DFT (r2SCAN) gives MnIr₆Ga₅ in Immm a stiffness coefficient c11 of 377 GPa, a stiffness coefficient c12 of 189 GPa, a stiffness coefficient c13 of 165 GPa, a stiffness coefficient c22 of 346 GPa, a stiffness coefficient c23 of 189 GPa and a stiffness coefficient c33 of 377 GPa.
r²SCAN+rVV10 predicts that Rb₃Cl₂F in Immm has an electron effective mass along [010] of 0.44 m_e, a me* along c of 0.46 m_e and an electron effective mass along a of 0.47 m_e.
r²SCAN+U gives CePuO₄ in R3̄m a shortest Pu–O distance of 2.34 Å and a shortest Ce–O distance of 2.35 Å.
DFT (r2SCAN) gives Rb₂KCdF₆ in P1̄ a formation energy of -2.53 eV/atom.
r²SCAN+rVV10 gives LaSnTe in P4/nmm a σ_abs/V for a small spherical nanoparticle in water at λ = 400–700 nm of 18 μm²/μm³ and a σ_abs/V for a small spherical nanoparticle in water at λ = 700–1350 nm of 9.0 μm²/μm³.
hybrid DFT (HSE06) gives Ca₂HfZrN₄ in P2/m a calculated minimum direct energy gap of 1.41 eV, a calculated E_gap with SO coupling of 1.37 eV and a calculated minimum direct band gap with spin-orbit coupling of 1.39 eV.
DFT (r2SCAN) predicts that Pt₂GaSn in P6̄m2 has a per-atom electron population of the occupied Sn(5s) states of 1.4, a centre of gravity of the occupied Sn 5s states with respect to the Fermi energy of -7.84 eV, a per-atom electron population of the occupied Sn(5p) states of 2.4 and a centre of gravity of the occupied Sn 5p states with respect to the Fermi energy of -4.09 eV.
r²SCAN+rVV10 predicts that K₇Pt₄(CN)₁₆·6H₂O in P1̄ has a calculated E_gap with SO coupling of 0.00 eV.